Simulation summary

Task: estimate the HSE06 hybrid DFT result for boron on the gallium site (B_Ga) in tetragonal GaAlSb2 in P-4m2 (ordered compound, μi set to the pure elements) (remark: not checked against measurements).
Answer: formation energy with Fermi level in mid gap 1.93 eV, most stable charge with Fermi level in mid gap 0.00 e and formation energy with Fermi level at valence band top (charge 0) 1.93 eV

Q: What does r2SCAN meta-GGA give for iron diffusing by the vacancy mechanism in cubic ScAl in Pm-3m (on the Sc sublattice, in a pair with one Sc vacancy) (remark: not checked against measurements; activation energies built on it missed their lab check)?
A: The migration barrier (in all three dimensions) is 1.46 eV and the top of the highest hop in which the guest moves (above the lowest guest-vacancy pair) is 1.46 eV.

Q: What does rev-vdW-DF2 give for NbF5* on NbSi2(10-12) (Si-terminated) with 16.9 Nb per nm² pre-adsorbed (surface cell area 1.53 nm²) (remark: this method missed its lab check on clean surfaces; the surface itself rearranges; an adsorbed state may be short-lived; it may split as it lands; the layer has a lower arrangement that the search missed; the layer is metastable)?
A: The adsorption energy (negative if bound) is -5.03 eV.

Q: What does HSE06 hybrid DFT give for an O vacancy with added N near the interface of amorphous ZrO2 on amorphous Al2O3 (0.1 Å into the amorphous Al2O3 from interface 1) (remark: one site in one model; a nearby site is lower; a lower state of another sort isn't counted; not checked against measurements)?
A: The binding energy (positive if bound) relative to a free N atom (charge 0 before and after) is 6.43 eV.

Task: estimate the HSE06 ΔSCF on r2SCAN+rVV10 geometries result for an N atom (bonded to 2 C, and to Al of the surface) of intact adsorbed pyridine on hydroxylated (0001)-oriented α-Al2O3 slab with 5.1 singly coordinated and 5.1 bridging OH groups per nm² (coverage 0.73 × 10¹⁴ cm⁻²) (remark: a bond of the surface opens).
Answer: core-level N 1s binding energy (from the vacuum level of the adsorbate-free surface, calibrated to one measured line) 406.34 eV

Q: What does HISS give for a Si dangling bond (backed by three O) with added F near the interface of SiO2 on Si(110) (model 2) (3.5 Å into the amorphous SiO2 from interface 1) (remark: one site in one model; the site was built around H, so may be tight; a lower structure may be missing; not checked against measurements)?
A: The binding energy (positive if bound) relative to a free F atom (charge 0 before and after) is 6.77 eV, the binding energy (positive if bound) relative to a free F atom (Fermi level at the VBM of Si) is 5.87 eV, the binding energy (positive if bound) relative to a free F atom (Fermi level at mid-gap of Si) is 6.58 eV and the binding energy (positive if bound) relative to a free F atom (Fermi level at the CBM of Si) is 6.77 eV.

Task: estimate the r2SCAN+rVV10 result for Cl2 on GaN(0001), top Ga atoms three-quarters NH2-terminated and one-quarter NH3-terminated (non-dissociative adsorption, θ = 0.95 nm⁻²) (remark: the slab has an unscreened polarization field).
Answer: deformation energy of the surface 0.37 eV, deformation energy of the adsorbate 0.32 eV, interaction energy of the deformed adsorbate and surface -1.30 eV, nonlocal dispersion term of the adsorption energy -0.16 eV, zero-point energy change on adsorption 0.02 eV and highest harmonic wavenumber of the adsorbate 335 cm-1

Task: estimate the transition-state theory on r2SCAN+rVV10 result for the etch step (*O)SiF(CH3)2 + HF(g) + H2O(g) → *OH + H2O(g) + SiF2(CH3)2(g) (HF breaking the last Si-O back bond, with H2O as the proton's relay) on α-cristobalite SiO2(101) with 4.9 single silanols per nm² (1.63 nm² cell) (remark: this method missed its lab check on barriers; the products lie above the transition state).
Answer: log10 of the rate constant of crossing the barrier in s⁻¹ (from the adsorbed state, 25 °C) -1.0, log10 of the rate constant of crossing the barrier in s⁻¹ (from the adsorbed state, 250 °C) 4.5 and log10 of the rate constant of crossing the barrier in s⁻¹ (from the adsorbed state, 600 °C) 7.4

Q: What does HSE06 on r2SCAN geometries give for Mn on In's site at the In core of the perfect 60° dislocation in InP in F-43m (Burgers vector 1/2⟨110⟩, line along ⟨110⟩, glide plane (111), core structure: glide set, with a 5/7 ring and a single period, one defect per 16.7 Å of line) (remark: not checked against measurements; includes the potential of a charged line, which depends on the cell)?
A: The transition level above the bulk valence band (0/-1, at the core) is 0.29 eV.

Q: What does r2SCAN on a learned potential's geometries give for an additional He atom in a-W2N (averaged over the simulated samples) (remark: a learned potential made the glass; too high, as those sites weren't relaxed in DFT)?
A: The median energy of its other sites above the most stable is 2.77 eV.

Q: What does RPBE//rev-vdW-DF2 give for Ru(dmpd)2(ads) → Ru(CH3C(CH2)CHC(CH2)CH2)(dmpd)(ads) + H(ads) on Ru(10-15) bearing 5.9 CO per square nanometre (1.69 nm² cell, dmpd: 2,4-dimethylpentadienyl) (remark: the reactant is unbound in this method, so this means little)?
A: The activation barrier from the adsorbed reactant is 0.44 eV.

Task: estimate the PBEsol on r2SCAN geometries result for vanadium diffusing by the vacancy mechanism in tetragonal Nb4N3 in I4/mmm (on the Nb sublattice, in a pair with one Nb vacancy) (remark: not checked against measurements).
Answer: solute-vacancy binding energy (positive if they attract) -0.02 eV

Task: estimate the r2SCAN+rVV10 on rev-vdW-DF2 geometries result for an ordered monolayer of the carboxylic acid C19H38O2 (R-COOH → RCOO* + H*, R = octadecyl, H* on a surface anion) on bare ZnO(10-10) in the wurtzite structure (3.98 molecules per square nanometre, with 2 in the computational cell) (remark: not checked against measurements).
Answer: reaction energy per molecule (from the uncoated surface and the gas, negative if favourable) -3.69 eV

Q: What does ωB97X-D3(BJ) give for the reactant complex of the gas-phase abstraction Ni(dmap)2 + OH → Ni(CH3N(CH2)CH2CH(CH3)O)(dmap) + H2O (doublet; dmap: 1-dimethylamino-2-propoxide)?
A: The C-H distance (bond that the reaction breaks) is 1.10 Å, the C-H Mayer bond order (bond that the reaction breaks) is 0.94, the O-H distance (bond that the reaction forms) is 2.36 Å and the O-H Mayer bond order (bond that the reaction forms) is 0.02.

Task: estimate the r2SCAN+rVV10 result for a free-standing (111) slab of cubic (Fm-3m) HfO2 with 5 cation layers (with 4 adsorbed H2O per face in a 44 Å² surface unit cell) (remark: not checked against measurements; the film left that phase as it relaxed, and what it became depends on the search; sensitive to the arrangement of H; the k-mesh can miss a band edge).
Answer: ionisation energy (mean of both faces) 5.88 eV and electron affinity (mean of both faces) 1.02 eV

Task: estimate the HSE06 hybrid DFT result for bismuth on the silicon site (Bi_Si) in beta-silicon nitride (charge 0, spin 1/2, about Cs symmetry, nucleus: Si with 4 N at 1.67 to 1.75 Å, 1.67 Å from the atom with the most spin, mean of 2 alike) (remark: this charge is never the stable one; the isotropic part lacks core polarization).
Answer: principal ²⁹Si hyperfine value (smallest in size) 5.99 MHz, principal ²⁹Si hyperfine value (middle in size) 8.81 MHz and principal ²⁹Si hyperfine value (largest in size) 9.34 MHz

Task: estimate the r2SCAN meta-GGA result for an extra Ni atom in amorphous silicon oxycarbide with 9% C and no H (charge +1, mean over cells) (remark: the glass is a bond-switching model).
Answer: Bader charge of Ni (at the start of migration) 0.77 e, net spin moment (at the start of migration) 1 μB, distance from Ni to its nearest atom (at the start of migration) 1.93 Å and strain energy of the glass (at the start of migration) 0.78 eV

Q: What does r2SCAN meta-GGA give for an O atom (bonded to 2 In and 1 Ga; 3.79 Å from the defect) at an O vacancy (charge +2; the missing O was bonded to 3 Ga; nearest metals Ga at 2.2 Å, Ga at 2.6 Å, Ga at 2.9 Å, Ga at 3.1 Å and Ga at 3.1 Å) in amorphous indium gallium oxide with an atomic In:Ga ratio of 1:5 (remark: such values missed their lab check; a learned potential made the glass)?
A: The quadrupole coupling C_Q of ¹⁷O is 4.61 MHz and the field-gradient asymmetry η is 0.73.

Task: estimate the B3LYP-D4/C-PCM result for the first intermediate on the reaction profile for Sn-O bond breaking in water with H3PO4 as the etchant (SnO2 represented by the Sn(OH)3-OSn(OH)3 cluster) (no further explicit waters, etchant at 1 mol/L, a path on which the metal first binds the new group; at this point: with the bond whole and a new group other than water on the metal).
Answer: Sn-O distance (bond to the leaving group) 1.971 Å

Q: What does HSE06 hybrid DFT give for a sulfur–lithium defect pair (S_O–Li_Ga) in monoclinic gallium(III) oxide (lowest formation energy configuration for each q) (remark: not checked against measurements)?
A: The transition level above valence band (0/-2) is 2.54 eV, the pressure coefficient of the transition level's height above the valence band (0/-2) is 8 meV/GPa and the pressure coefficient of the transition level's depth below the conduction band (0/-2) is 38 meV/GPa.

Task: estimate the r2SCAN meta-GGA result for an O atom (bonded to 1 In and 2 Ga; 3.78 Å from the defect) at interstitial H (charge -1; as a hydroxyl; nearest metals Zn at 2.3 Å, Zn at 2.4 Å, Ga at 2.6 Å, In at 2.6 Å and In at 3.0 Å) in amorphous indium gallium zinc oxide with an atomic ratio of In:Ga:Zn = 1:3:2 (remark: not checked against measurements; a learned potential made the glass; metals trap two of the electrons, and in HSE06 such forms are almost never as stable as charge +1; without the cell's charged background, about 0.2 eV higher per unit of positive charge; with the core hole its sign may differ).
Answer: initial-state O 1s binding-energy shift (relative to its element's mean in the defect-free film) -0.20 eV and initial-state O 1s binding-energy shift (relative to the same atom without the defect) -0.03 eV

Task: estimate the GGA-PBEsol result for interstitial N in cubic Sc2O3 in Ia-3 (in the lowest form on its migration path) (remark: a rival form or path lies close; not checked against measurements).
Answer: relaxation volume (charge +3, Fermi level at the valence band top) 12.9 Å³ and relaxation volume (charge +3, Fermi level at the conduction band bottom) 15.8 Å³

Task: estimate the HSE06 hybrid DFT result for substitutional Ta on an Hf site near the amorphous HfO2/amorphous SiO2 interface (0.1 Å deep in the a-HfO2 layer measured from interface 2, bonded to 7 O) (remark: one site in one model; the glass itself may hold the carrier; includes a wider rearrangement of the stack; not converged with the cell's size; this method missed its lab check; includes rebonding).
Answer: mass-weighted displacement ΔQ between the charge states (-1/-3) 33.7 amu^½ Å

Task: estimate the HSE06 on r2SCAN geometries result for a Ga atom (bonded to 4 O; 3.87 Å from the defect) at an O vacancy (charge 0; the missing O was bonded to 1 Ga and 2 Zn; nearest metals Zn at 1.3 Å, Ga at 1.6 Å, Ga at 2.8 Å, Zn at 2.9 Å and Zn at 3.4 Å) in amorphous indium gallium zinc oxide with an atomic ratio of In:Ga:Zn = 1:3:6 (remark: such values missed their lab check; a learned potential made the glass; the sign means little, as η is near 1).
Answer: quadrupole coupling C_Q of ⁷¹Ga 17.9 MHz

Q: What does BEEF-vdW on rev-vdW-DF2 geometries give for an ordered monolayer of the carboxylic acid C9H18O2 (R-COOH → RCOO* + ½ H2, R = octyl) on bare Al(111) (remark: not checked against measurements; a thicker slab binds a little more weakly; a small difference, which magnifies errors)?
A: The reaction energy per added molecule (on going from 3.63 to 4.15 per nm², negative if favourable) is -2.3 eV and the reaction energy per added molecule (on going from 4.15 to 4.84 per nm², negative if favourable) is -1.4 eV.

Task: estimate the LAK on r2SCAN geometries result for an H atom (neighbours In at 1.77 Å (which has 4 O), Zn at 1.92 Å (4 O); nearest O at 2.61 and 2.74 Å) at an O vacancy holding one H (charge +1; as H on metal; the missing O was bonded to 1 In, 1 Ga and 1 Zn; nearest metals In at 1.7 Å, Zn at 2.1 Å, Ga at 2.4 Å, In at 3.2 Å and In at 3.4 Å) in amorphous indium gallium zinc oxide with an atomic ratio of In:Ga:Zn = 2:3:1 (remark: such values missed their lab check, which had only other elements; a learned potential made the glass; includes a lasting rearrangement of the glass).
Answer: quadrupole coupling C_Q of ²H 0.054 MHz and field-gradient asymmetry η 0.38

Task: estimate the rev-vdW-DF2 result for H loss from SiHCl3* to give SiCl3* and H* on the Si-terminated (10-12) facet of TaSi2 already carrying 15.7 F adatoms per nm² (surface cell area 1.53 nm²) (remark: the layer has a lower arrangement that the search missed; the surface itself rearranges; counts from the reactant's rearranged layer; the top may be too high, as its layer is in a higher form than the reactant's; the search may have missed a lower arrangement of the layer; may include a further rebuilding of the surface).
Answer: Si-H distance in the transition state (breaking bond) 2.15 Å, magnitude of the transition state's imaginary frequency (rigid slab) 561 cm-1, net Bader charge on the adsorbate in the transition state -0.29 e and zero-point correction to the forward barrier -0.06 eV

Q: What does harmonic transition-state theory on rev-vdW-DF2 give for the reaction Ir(Me-amd)(CO)2* → Ir(CO)2* + Me-amd* on Ir(111) precovered with 7.4 O per nm² (1.61 nm² cell, Me-amd: N,N'-dimethylacetamidinate) (remark: this method missed its lab check on clean surfaces' barriers; DFT didn't follow the whole path; may be too fast, as any rise to the separated fragments isn't counted)?
A: The log10 of the forward rate constant in s⁻¹ (200 °C) is 3.7, the log10 of the forward rate constant in s⁻¹ (300 °C) is 5.5, the log10 of the forward rate constant in s⁻¹ (400 °C) is 6.8 and the log10 of the reaction probability per collision from the gas (300 °C, if the layer doesn't block it) is 0.0.

Task: estimate the rev-vdW-DF2 result for solid V(C8H11)2 (C8H11 has SMILES CC1(C)C=C[CH-]C=C1) (molecular solid, P21/c, 4 f.u. per primitive cell) (remark: this method missed its lab check on differences between like compounds; this functional's sublimation energies depend on the pseudopotentials).
Answer: static sublimation energy (no vibrations) 95.9 kJ/mol, sublimation enthalpy at 298 K (estimated as the static energy minus 2RT) 91.0 kJ/mol, energy to separate the crystal into unrelaxed molecules 97.1 kJ/mol and energy change of a free molecule on relaxing from its shape in the crystal -1.2 kJ/mol

Q: What does r2SCAN+rVV10 give for the etch step (*Ge)2(*GeH)GeF + F(g) → (*Ge)2GeF2 + *GeH• (F• breaking the Ge-Ge dimer bond) on Ge(100)-(2×1):H with one H on each dimer atom (1.28 nm² surface cell) (remark: its electronic state is in doubt)?
A: The Ge-F distance at the transition state (a bond that the reaction forms) is 1.77 Å, the Ge-Ge distance at the transition state (a bond that the reaction breaks) is 2.73 Å and the lower bound on the transition state's imaginary frequency is 44 cm-1.

Task: estimate the HSE06 (partly with r2SCAN force constants) + T-matrix and Boltzmann transport result for tungsten on the carbon site (W_C) in 4H-silicon carbide (4H polytype, hexagonal C site, charge state +2, W relaxed off-center, resembling a vacancy-interstitial pair, free-carrier scattering neglected, defect concentration 1×10²⁰ cm⁻³) (remark: the same calculation in r2SCAN missed its lab check on dopants that give free carriers; the defect's scattering is probably a little low; from a small supercell, whose images affect the defect strongly).
Answer: mean phonon-defect scattering rate (2 THz) 12 ns⁻¹, mean phonon-defect scattering rate (3 THz) 65 ns⁻¹, mean phonon-defect scattering rate (4 THz) 220 ns⁻¹, mean phonon-defect scattering rate (6 THz) 280 ns⁻¹, mean phonon-defect scattering rate (8 THz) 240 ns⁻¹ and mean phonon-defect scattering rate (12 THz) 200 ns⁻¹

Q: What does DFT-LDA give for rutile TiO2 with 2 Al for Ti and 1 O vacancy in 8 formula units (lowest arrangement found, (101) film clamped to the lattice of SnO2, space group P1, the ideal rutile cell's axes) (remark: not checked against measurements; the film keeps a shear from its dopants' order)?
A: The lattice constant a is 4.692 Å, the lattice constant b is 4.725 Å and the lattice constant c is 2.891 Å.